Computed values

* the transition state of the gas-phase reaction Ru(C2H5)Cp(CO)2 + cyclo[OSiH2OSiH2OSiH2OSiH2] → Ru(OSiH2OSiH2OSiH2OSiH2CH2CH3)Cp(CO)2, singlet path; second reactant: a molecular model of a siloxane ring of four Si; surface modeled: silica: ωB97X-D3(BJ) Ru-C Mayer bond order (breaking bond) 0.12, Mayer's bond order for the nascent ruthenium-oxygen bond 0.14